Computed values

* reaction of Si(OH)2F-OH with HF and HCl in water that cleaves its Si-O bond, microsolvated by 3 additional H2O, c(preassociated etchant) = 1 mol/L, associative path: ωB97M-V/C-PCM//B3LYP-D4 (remark: this method missed its lab check) Gibbs energy of the reactant complex relative to the separated reactants (25 °C) 16.1 kJ/mol, Gibbs energy of the first transition state relative to the separated reactants (Si-F forms and H transfer, 25 °C) 50.1 kJ/mol, Gibbs energy of the first intermediate relative to the separated reactants (adduct, 25 °C) 33.2 kJ/mol, Gibbs energy of the second intermediate relative to the separated reactants (adduct, 25 °C) 7.5 kJ/mol, Gibbs energy of the third transition state relative to the separated reactants (Si-O breaks, 25 °C) 14.5 kJ/mol, Gibbs energy of the product complex relative to the separated reactants (25 °C) -6.6 kJ/mol
* bare Mo(110), surface Mo atom (bonded to H and 10 Mo, and to C of the adsorbate; level with the adsorbate-free surface's top heavy atom; one of 2 alike) beside reacted SiMe3F (split into C2H6FSi (on Mo) and CH3 (on Mo)), coverage 0.89 per nm²: r2SCAN+rVV10 (remark: other products may be lower) bond length Mo-H 2.10 Å, shortest bond length Mo-Mo 2.66 Å, longest bond length Mo-Mo 3.16 Å, bond length Mo-C (to the adsorbate) 2.36 Å
* monoclinic hafnium dioxide, Si-N pair (Si_Hf–N_i), charge +2, spin 1/2, about C1 symmetry, nucleus: O with 1 Si at 1.64 Å and 2 Hf at 2.08 to 2.15 Å, 2.68 Å from the atom with the most spin: HSE06 hybrid DFT principal ¹⁷O hyperfine value (smallest in size) -1.34 MHz, principal ¹⁷O hyperfine value (middle in size) -1.38 MHz, principal ¹⁷O hyperfine value (largest in size) -8.66 MHz, core-polarization part of the isotropic ¹⁷O hyperfine coupling 1.71 MHz
* antipolar orthorhombic (Pbca) HfO2 with Y on 6.25% of the cation sites and Mo on 3.12% of the cation sites, stress-free, one quasi-random Hf29Y2MoO64 cell: HSE06 on r2SCAN+rVV10 geometries (remark: not checked against measurements) calculated band gap (counting any defect levels) 3.2 eV
* iridium dioxide [#136], Bi substitutional on Ir: r2SCAN meta-GGA Bader charge of Bi 2.46 e, magnetic moment of Bi 0 μB, relaxation volume 10.4 Å³, shortest Bi-O distance 2.08 Å
* clean monoclinic ZrO2(-111) slab, surface Zr atom (bonded to 6 O, and to F of the adsorbate; 1.2 Å below the adsorbate-free surface's top heavy atom) beside intact adsorbed SF6, areal coverage of 0.75 per square nanometer: r2SCAN ΔSCF on r2SCAN+rVV10 geometries (remark: its lab check passed, but had no case like this; less sure for a transition metal in a compound) core-level Zr 3d5/2 binding-energy shift (relative to the substrate's own line) 0.19 eV, initial-state part of the Zr 3d5/2 shift (relative to the substrate's own line) 0.14 eV, final-state (screening) part of the Zr 3d5/2 shift (relative to the substrate's own line) 0.05 eV
* amorphous-phase ZnSnO3, reaction Sn-O + H2 → Sn-H + H-O of one molecule with one Sn-O bond, activated complex, typical bond of 2.09 Å, Sn bonded to 6 O, leaving O to 2 Sn and 1 Zn at 98° and 108° to it: r2SCAN+rVV10 (remark: a learned potential made the glass; other bonds change too; reducing the cations instead may be far more favourable) Bader charge of the attacked Sn 2.48 e, Bader charge of the leaving O -1.27 e, Bader charge of the molecule's attacking H -0.27 e, Bader charge of the transferred H 0.30 e
* amorphous SiO2 bearing 4.1 OH groups per square nanometer, Mo atom (in Cl3Mo; bonded to 3 Cl, and to 2 O of the surface) of the adsorbed product of the step O-H* + O-MoCl4* → (O)2MoCl3* + HCl (earlier: MoCl5 binds at O-H and loses Cl as HCl), areal coverage of 0.69 per square nanometer: r2SCAN ΔSCF on r2SCAN+rVV10 geometries (remark: not checked against measurements; one small patch, and a learned potential made the glass; the surface is metastable, as it has a lower form; the product may have lower forms; less sure, as electrons probably drifted into a level that the hole pulls down; about the mean of a spin-split line; functionals disagree widely; less sure for a transition metal in a compound) core-level Mo 3d5/2 binding-energy shift (relative to Mo bonded to 6 C in gaseous hexacarbonylmolybdenum) 3.86 eV, final-state (screening) part of the Mo 3d5/2 shift (relative to Mo bonded to 6 C in gaseous hexacarbonylmolybdenum) -0.45 eV
* indium(III) phosphide [#216], substitutional Se on the P site at the In-core 90° Shockley partial, Burgers vector 1/6⟨112⟩, line along ⟨110⟩, glide plane (111), core structure: glide set, with the double-period reconstruction, one defect per 16.7 Å of line: r2SCAN meta-GGA (remark: this method missed its lab check in Si; includes the potential of a charged line, which depends on the cell) binding energy to the dislocation (positive if they attract, charge +1) 0.51 eV
* free-standing (-111) slab of monoclinic (P21/c) HfO2 with 6 cation layers, with 2 H2O taken up on each face, doped with 1 Ti for Hf per 44 Å² cell, dopants in the outermost cation layer: r2SCAN on r2SCAN+rVV10 geometries (remark: the same calculation in r2SCAN+rVV10 missed its lab check) segregation energy from the film's middle (negative if favorable) -0.140 eV per Ti
* initially bare amorphous InGaZnO4, after adsorbing 7.7 HBr per nm², removal of one surface atom as GaBr3(g), 1.16 nm² cell: HSE06//r2SCAN+rVV10 (remark: not checked against measurements; a rebuilt layer, which a real surface needn't reach; an upper bound; one patch of a glass that a learned potential made) removal energy (at the easiest site found, with any ligands taken from the surface) 3.42 eV
* O-site N near the a-HfO2/a-SiO2 interface, 0.7 Å from interface 1 in a-HfO2, coordinated by 1 Hf and 1 Si: HISS (remark: one site in one model; not converged with the cell's size; the same calculation in HSE06 missed its lab check) transition level above valence band of amorphous HfO2 (+2/+1) 1.46 eV